Relaxed structures from a DFT study of Cr on W's site at the 1/2⟨111⟩ 71° mixed dislocation in W (Im-3m)

They can include metastable forms and reference structures, such as a clean host or a free molecule. Learned potentials proposed many of the starting structures, and made any amorphous part.

The defect in the dipole's cell (CrW608), relaxed in PBEsol with the first 417 atoms held:
609
Lattice="37.532 0 -0.4553 1.2473 31.2353 0.4388 0 0 8.1959" pbc="T T T"
W 36.922 8.81 -0.157
W 33.022 10.916 -0.154
W 36.726 13.341 -0.213
W 25.342 1.913 -0.13
W 33.29 2.059 -0.055
W 29.279 4.149 -0.1
W 21.42 4.219 -0.142
W 37.208 4.397 -0.07
W 25.363 6.362 -0.116
W 33.159 6.452 -0.11
W 17.566 6.561 -0.118
W 29.231 8.595 -0.12
W 21.526 8.669 -0.101
W 25.385 10.83 -0.106
W 17.797 11.057 -0.054
W 37.399 0.061 0.01
W 13.908 8.953 -0.039
W 6.756 9.249 0.12
W 10.371 11.446 0.058
W 6.653 13.708 0.131
W 2.994 11.273 0.212
W 3.523 6.744 0.343
W 3.838 2.419 0.469
W 7.911 0.322 0.568
W 7.907 4.784 0.565
W 15.943 0.062 0.672
W 20.04 2.066 0.737
W 11.978 2.424 0.666
W 35.546 11.012 0.735
W 27.98 1.911 0.811
W 24.043 4.155 0.781
W 31.907 4.207 0.823
W 16.131 4.413 0.751
W 27.957 6.356 0.797
W 20.171 6.474 0.792
W 35.771 6.537 0.798
W 12.288 6.76 0.789
W 24.091 8.611 0.802
W 31.803 8.641 0.783
W 16.423 8.842 0.838
W 27.934 10.818 0.79
W 20.313 10.959 0.836
W 35.968 2.169 0.872
W 12.826 11.303 0.92
W 16.62 13.393 0.892
W 9.076 9.259 1.008
W 9.16 13.718 0.997
W 12.926 15.843 0.955
W 9.161 18.182 1.005
W 5.337 20.39 1.029
W 12.977 20.359 0.983
W 1.452 22.523 1.033
W 9.16 22.655 1.008
W 13.052 24.835 1.013
W 5.264 24.85 1.003
W 1.271 26.945 0.972
W 9.16 27.111 1.008
W 5.193 29.272 0.968
W 13.122 29.267 1.047
W 5.451 11.428 1.072
W 1.678 13.475 1.123
W 5.385 15.907 1.051
W 1.591 18.018 1.079
W 1.912 8.925 1.174
W 2.36 4.516 1.311
W 6.277 6.861 1.318
W 33.258 31.059 1.315
W 2.561 0.18 1.399
W 6.558 2.53 1.437
W 37.383 29.07 1.386
W 10.575 0.283 1.526
W 37.806 20.226 1.523
W 37.581 24.701 1.46
W 14.682 2.297 1.61
W 10.719 4.663 1.593
W 34.229 13.221 1.635
W 37.92 15.684 1.569
W 22.698 1.971 1.667
W 30.627 1.967 1.747
W 26.66 4.128 1.707
W 18.784 4.309 1.671
W 34.549 4.293 1.742
W 22.768 6.404 1.702
W 30.556 6.389 1.712
W 14.949 6.658 1.708
W 26.66 8.584 1.707
W 18.968 8.748 1.732
W 34.368 8.715 1.682
W 30.483 10.849 1.685
W 22.843 10.88 1.731
W 11.452 9.096 1.848
W 15.3 11.17 1.795
W 19.111 13.28 1.779
W 15.421 15.735 1.838
W 7.911 11.514 1.931
W 11.654 13.638 1.864
W 7.902 15.95 1.929
W 11.69 18.141 1.892
W 15.507 20.279 1.878
W 7.886 20.421 1.924
W 4.017 22.598 1.932
W 11.729 22.629 1.912
W 15.649 24.765 1.923
W 7.863 24.883 1.917
W 3.912 27.032 1.891
W 11.777 27.084 1.933
W 7.839 29.327 1.903
W 4.376 9.074 2.019
W 4.16 13.613 1.998
W 4.102 18.114 1.963
W 15.78 29.173 1.978
W 19.877 31.177 2.043
W 0.517 11.131 2.072
W 0.861 6.637 2.158
W 35.952 31.177 2.249
W 5.245 0.282 2.342
W 1.129 2.289 2.257
W 5.096 4.655 2.27
W 9.261 2.533 2.429
W 13.256 0.18 2.469
W 17.369 2.176 2.541
W 9.531 6.867 2.54
W 36.726 13.341 2.519
W 25.342 1.913 2.602
W 29.279 4.149 2.632
W 21.42 4.219 2.59
W 13.451 4.529 2.555
W 25.363 6.362 2.616
W 33.159 6.452 2.622
W 17.566 6.561 2.614
W 29.231 8.595 2.612
W 21.526 8.669 2.631
W 36.922 8.81 2.575
W 25.385 10.83 2.626
W 33.022 10.916 2.578
W 37.399 0.061 2.742
W 33.29 2.059 2.677
W 37.208 4.397 2.662
W 13.908 8.953 2.693
W 17.797 11.057 2.678
W 14.137 13.515 2.74
W 10.371 11.446 2.79
W 10.42 15.925 2.807
W 14.206 18.062 2.78
W 6.628 18.173 2.849
W 10.435 20.409 2.82
W 6.588 22.644 2.835
W 14.294 22.57 2.815
W 2.66 24.786 2.824
W 10.456 24.877 2.831
W 6.541 27.09 2.815
W 2.529 29.18 2.769
W 10.478 29.326 2.844
W 6.756 9.249 2.852
W 2.994 11.273 2.944
W 6.653 13.708 2.863
W 2.88 15.809 2.904
W 2.798 20.323 2.869
W 14.401 27.02 2.856
W 18.451 29.062 2.905
W 3.523 6.744 3.075
W 3.838 2.419 3.201
W 7.911 0.322 3.3
W 7.907 4.784 3.297
W 15.943 0.062 3.404
W 11.978 2.424 3.398
W 27.98 1.911 3.543
W 20.04 2.066 3.469
W 24.043 4.155 3.513
W 16.131 4.413 3.483
W 27.957 6.356 3.529
W 20.171 6.474 3.524
W 35.771 6.537 3.53
W 12.288 6.76 3.521
W 24.091 8.611 3.534
W 31.803 8.641 3.515
W 27.934 10.818 3.522
W 35.546 11.012 3.467
W 35.968 2.169 3.604
W 31.907 4.207 3.555
W 16.423 8.842 3.57
W 20.313 10.959 3.568
W 16.62 13.393 3.624
W 9.076 9.259 3.741
W 12.826 11.303 3.652
W 9.16 13.718 3.729
W 12.926 15.843 3.687
W 9.161 18.182 3.737
W 12.977 20.359 3.715
W 9.16 22.655 3.74
W 13.052 24.835 3.745
W 5.264 24.85 3.735
W 1.271 26.945 3.704
W 9.16 27.111 3.74
W 5.193 29.272 3.7
W 5.451 11.428 3.804
W 5.385 15.907 3.783
W 1.591 18.018 3.811
W 5.337 20.39 3.761
W 1.452 22.523 3.765
W 13.122 29.267 3.779
W 1.912 8.925 3.906
W 1.678 13.475 3.855
W 2.36 4.516 4.043
W 6.277 6.861 4.05
W 33.258 31.059 4.047
W 2.561 0.18 4.131
W 37.383 29.07 4.118
W 6.558 2.53 4.169
W 37.581 24.701 4.192
W 10.576 0.283 4.258
W 14.682 2.297 4.342
W 10.719 4.663 4.325
W 37.92 15.684 4.301
W 37.806 20.226 4.255
W 22.698 1.971 4.399
W 26.66 4.128 4.439
W 18.784 4.309 4.403
W 22.768 6.404 4.434
W 30.556 6.389 4.444
W 14.949 6.658 4.44
W 26.66 8.584 4.439
W 34.368 8.715 4.414
W 30.483 10.849 4.417
W 34.229 13.221 4.367
W 30.627 1.967 4.479
W 34.549 4.293 4.474
W 18.968 8.748 4.464
W 22.843 10.88 4.463
W 15.3 11.17 4.526
W 19.111 13.28 4.511
W 11.452 9.096 4.58
W 11.655 13.638 4.596
W 15.421 15.735 4.57
W 11.69 18.141 4.624
W 15.507 20.279 4.61
W 11.729 22.629 4.644
W 7.863 24.883 4.649
W 3.912 27.032 4.623
W 7.839 29.327 4.635
W 7.911 11.514 4.663
W 4.16 13.613 4.73
W 7.902 15.95 4.661
W 4.102 18.114 4.695
W 7.886 20.421 4.656
W 4.017 22.598 4.664
W 15.649 24.765 4.655
W 11.777 27.084 4.665
W 15.78 29.173 4.71
W 4.376 9.074 4.751
W 0.517 11.131 4.804
W 19.877 31.177 4.775
W 0.861 6.637 4.89
W 1.129 2.289 4.989
W 5.096 4.655 5.002
W 35.952 31.177 4.981
W 5.245 0.282 5.074
W 13.256 0.18 5.201
W 9.261 2.533 5.161
W 25.342 1.913 5.334
W 17.369 2.176 5.273
W 21.42 4.219 5.322
W 13.451 4.529 5.287
W 25.363 6.362 5.348
W 17.566 6.561 5.346
W 9.53 6.866 5.272
W 29.231 8.595 5.344
W 36.922 8.81 5.307
W 33.022 10.916 5.31
W 36.726 13.341 5.251
W 33.29 2.059 5.409
W 29.279 4.149 5.364
W 37.207 4.397 5.394
W 33.159 6.452 5.354
W 21.526 8.669 5.363
W 13.908 8.953 5.425
W 25.385 10.83 5.358
W 17.797 11.057 5.41
W 37.399 0.061 5.474
W 10.371 11.446 5.522
W 14.137 13.515 5.472
W 10.42 15.925 5.539
W 14.206 18.062 5.511
W 14.294 22.57 5.547
W 6.541 27.09 5.547
W 2.529 29.18 5.501
W 6.756 9.249 5.584
W 6.653 13.708 5.595
W 2.88 15.809 5.636
W 6.628 18.173 5.581
W 2.798 20.323 5.601
W 10.435 20.409 5.552
W 6.588 22.644 5.567
W 2.66 24.786 5.556
W 10.456 24.877 5.563
W 14.401 27.02 5.588
W 18.451 29.062 5.637
W 10.478 29.326 5.576
W 2.994 11.273 5.676
W 3.523 6.744 5.807
W 3.838 2.419 5.933
W 7.911 0.322 6.032
W 7.907 4.784 6.029
W 15.943 0.062 6.136
W 11.978 2.424 6.13
W 20.04 2.066 6.201
W 24.043 4.155 6.245
W 16.131 4.413 6.215
W 31.803 8.641 6.246
W 35.546 11.012 6.199
W 27.98 1.911 6.275
W 35.968 2.169 6.336
W 31.907 4.207 6.287
W 27.957 6.356 6.261
W 20.171 6.474 6.256
W 35.771 6.537 6.262
W 12.288 6.76 6.253
W 24.091 8.611 6.266
W 16.423 8.842 6.302
W 27.934 10.818 6.254
W 20.313 10.959 6.3
W 12.826 11.303 6.384
W 16.62 13.393 6.356
W 12.926 15.843 6.419
W 12.977 20.359 6.447
W 1.271 26.945 6.436
W 5.193 29.272 6.432
W 9.076 9.26 6.472
W 5.451 11.428 6.536
W 9.16 13.718 6.46
W 5.385 15.907 6.515
W 1.591 18.018 6.543
W 9.161 18.182 6.469
W 5.337 20.39 6.493
W 1.452 22.523 6.497
W 9.16 22.655 6.472
W 13.052 24.835 6.477
W 5.264 24.85 6.467
W 9.16 27.111 6.472
W 13.122 29.267 6.511
W 1.912 8.925 6.638
W 1.678 13.475 6.587
W 2.36 4.516 6.775
W 6.277 6.861 6.782
W 33.258 31.059 6.779
W 2.561 0.18 6.863
W 6.558 2.53 6.901
W 37.581 24.701 6.924
W 37.383 29.07 6.85
W 10.575 0.283 6.99
W 37.92 15.684 7.033
W 37.806 20.226 6.987
W 22.698 1.971 7.132
W 14.682 2.297 7.074
W 18.784 4.309 7.135
W 10.719 4.663 7.057
W 34.368 8.715 7.146
W 30.483 10.849 7.149
W 34.229 13.221 7.099
W 30.627 1.967 7.211
W 26.66 4.128 7.171
W 34.549 4.293 7.206
W 22.768 6.404 7.166
W 30.556 6.389 7.176
W 14.949 6.658 7.172
W 26.66 8.584 7.171
W 18.968 8.748 7.196
W 22.843 10.88 7.195
W 19.111 13.28 7.243
W 11.452 9.096 7.312
W 15.3 11.17 7.259
W 11.654 13.638 7.328
W 15.421 15.735 7.302
W 15.507 20.279 7.342
W 7.911 11.514 7.395
W 7.902 15.95 7.393
W 4.102 18.114 7.427
W 11.69 18.141 7.356
W 7.886 20.421 7.388
W 4.017 22.598 7.396
W 11.729 22.629 7.376
W 15.649 24.765 7.387
W 7.863 24.883 7.381
W 3.912 27.032 7.355
W 11.777 27.084 7.397
W 15.78 29.173 7.442
W 7.839 29.327 7.367
W 4.376 9.074 7.483
W 0.517 11.131 7.536
W 4.16 13.613 7.462
W 19.877 31.177 7.507
W 0.861 6.637 7.622
W 1.129 2.289 7.721
W 5.096 4.655 7.734
W 35.952 31.177 7.713
W 5.245 0.282 7.806
W 13.256 0.18 7.933
W 9.261 2.532 7.893
W 17.369 2.176 8.005
W 13.451 4.529 8.019
W 9.531 6.866 8.004
W 14.137 13.515 8.204
W 14.206 18.062 8.244
W 2.529 29.18 8.234
W 10.42 15.925 8.271
W 6.628 18.173 8.313
W 2.798 20.323 8.333
W 10.435 20.409 8.284
W 6.588 22.644 8.299
W 14.294 22.57 8.279
W 2.66 24.786 8.288
W 10.456 24.877 8.295
W 14.401 27.02 8.32
W 6.541 27.09 8.279
W 10.478 29.326 8.308
W 2.88 15.809 8.368
W 18.451 29.062 8.369
W 29.192 13.068 -0.135
W 21.614 13.178 -0.065
W 26.33 24.286 0.138
W 22.382 26.703 0.161
W 22.568 31.054 0.245
W 26.564 28.696 0.287
W 30.727 26.586 0.447
W 30.574 30.956 0.373
W 34.692 28.95 0.457
W 35.294 20.113 0.64
W 34.956 24.601 0.555
W 35.43 15.557 0.689
W 31.654 17.637 0.714
W 31.385 22.181 0.676
W 24.13 13.098 0.822
W 31.717 13.127 0.75
W 27.918 15.291 0.784
W 24.166 17.601 0.849
W 27.901 19.727 0.779
W 20.4 15.505 0.876
W 16.71 17.961 0.935
W 20.523 20.07 0.92
W 24.377 22.135 0.861
W 16.855 22.492 0.982
W 20.881 24.58 1.007
W 17.039 26.929 1.043
W 25.125 26.547 1.117
W 21.144 28.938 1.105
W 25.247 30.952 1.189
W 29.262 28.707 1.28
W 29.542 24.379 1.402
W 33.46 26.723 1.403
W 33.884 22.319 1.532
W 34.137 17.77 1.589
W 30.352 19.829 1.634
W 26.659 13.057 1.709
W 30.434 15.336 1.662
W 26.659 17.524 1.716
W 26.731 21.958 1.687
W 22.894 15.396 1.758
W 19.202 17.848 1.822
W 22.996 19.934 1.795
W 19.404 22.398 1.878
W 23.545 24.47 1.928
W 19.695 26.824 1.964
W 23.854 28.801 2.049
W 27.908 30.914 2.146
W 27.916 26.448 2.151
W 31.982 28.821 2.246
W 36.144 26.841 2.329
W 36.423 22.429 2.413
W 32.296 24.495 2.37
W 32.938 15.435 2.541
W 36.624 17.9 2.471
W 32.812 19.976 2.498
W 29.192 13.068 2.597
W 25.4 15.313 2.64
W 29.164 17.536 2.582
W 29.036 22 2.595
W 21.614 13.177 2.667
W 17.91 15.62 2.723
W 21.684 17.724 2.707
W 25.445 19.787 2.657
W 18.026 20.185 2.77
W 21.921 22.285 2.756
W 18.259 24.677 2.833
W 26.311 24.346 2.907
W 22.382 26.702 2.893
W 26.563 28.699 3.019
W 22.568 31.054 2.977
W 30.574 30.956 3.105
W 30.726 26.584 3.178
W 34.692 28.95 3.189
W 34.958 24.601 3.286
W 35.43 15.557 3.42
W 31.654 17.636 3.446
W 35.296 20.112 3.372
W 31.423 22.173 3.421
W 31.717 13.127 3.482
W 27.918 15.291 3.516
W 27.901 19.729 3.516
W 24.13 13.098 3.554
W 20.4 15.505 3.608
W 24.165 17.598 3.582
W 24.375 22.137 3.602
W 16.71 17.961 3.667
W 20.524 20.072 3.653
W 16.856 22.492 3.715
W 20.881 24.579 3.741
W 17.039 26.929 3.775
W 21.144 28.938 3.837
W 25.121 26.555 3.857
W 25.247 30.952 3.921
W 29.262 28.706 4.011
W 29.546 24.377 4.135
W 33.461 26.723 4.135
W 34.136 17.77 4.322
W 33.896 22.317 4.266
W 26.659 13.057 4.442
W 30.434 15.338 4.395
W 30.355 19.824 4.373
W 22.893 15.395 4.491
W 26.659 17.523 4.45
W 22.998 19.938 4.531
W 26.729 21.956 4.466
W 19.201 17.848 4.555
W 19.41 22.398 4.611
W 23.549 24.472 4.662
W 19.695 26.825 4.696
W 23.851 28.805 4.782
W 27.918 26.448 4.886
W 27.908 30.914 4.879
W 31.982 28.821 4.978
W 36.425 22.428 5.146
W 32.3 24.496 5.102
W 36.145 26.841 5.061
W 36.624 17.9 5.203
W 32.814 19.974 5.233
W 29.192 13.068 5.328
W 32.938 15.435 5.273
W 29.161 17.539 5.314
W 29.029 22.007 5.342
W 21.614 13.177 5.398
W 25.4 15.314 5.372
W 21.684 17.725 5.439
W 25.444 19.787 5.394
W 17.91 15.621 5.455
W 18.027 20.185 5.501
W 21.944 22.29 5.495
W 18.26 24.677 5.564
W 22.383 26.702 5.626
W 26.332 24.321 5.655
W 22.568 31.055 5.709
W 26.564 28.699 5.752
W 30.574 30.957 5.837
W 30.731 26.587 5.909
W 34.692 28.95 5.92
W 34.958 24.601 6.019
W 35.297 20.111 6.105
W 31.717 13.128 6.214
W 27.918 15.291 6.248
W 35.43 15.557 6.153
W 31.653 17.637 6.179
W 31.418 22.175 6.154
W 24.13 13.098 6.286
W 20.399 15.505 6.34
W 24.165 17.6 6.316
W 27.89 19.747 6.254
W 16.71 17.961 6.399
W 20.526 20.073 6.384
W 24.445 22.153 6.361
W 16.856 22.491 6.446
W 20.883 24.579 6.472
W 17.039 26.929 6.507
W 25.125 26.553 6.588
W 21.144 28.938 6.569
W 29.261 28.706 6.744
W 25.247 30.952 6.653
W 29.562 24.386 6.866
W 33.461 26.723 6.867
W 33.894 22.317 7
W 30.434 15.337 7.126
W 34.136 17.771 7.054
W 30.348 19.831 7.105
W 26.659 13.057 7.173
W 22.893 15.395 7.223
W 26.659 17.524 7.181
Cr 26.719 21.882 7.182
W 19.202 17.849 7.286
W 23.003 19.942 7.259
W 19.406 22.398 7.341
W 23.556 24.469 7.391
W 19.695 26.824 7.428
W 23.852 28.804 7.514
W 27.918 26.441 7.616
W 27.908 30.914 7.611
W 31.982 28.821 7.71
W 32.297 24.495 7.837
W 36.144 26.841 7.794
W 36.624 17.9 7.936
W 36.424 22.429 7.879
W 32.938 15.435 8.005
W 29.163 17.538 8.044
W 32.81 19.978 7.964
W 28.947 22.029 8.025
W 25.4 15.314 8.104
W 25.456 19.807 8.113
W 17.911 15.621 8.187
W 21.685 17.726 8.17
W 18.026 20.184 8.233
W 21.923 22.287 8.218
W 18.259 24.678 8.296
